Calculated properties

* [Mn(C$_2$H$_3$O$_2$)(H$_2$O)$_4$]+ in aqueous media, octahedral, sextet, ligand bound by 2 carboxyl O; ligand, in any protonation state: acetate: B3LYP-D4/C-PCM with 12 explicit outer waters (remark: a structure keeps a stray imaginary mode) mean length of the Mn–O bonds to the ligand's carboxyl donors 2.300 angstrom, mean Mn–O(water) bond distance 2.201 angstrom, number of H-bonds donated by the solute to the outer waters 8, number of H-bonds accepted by the solute from the outer waters 6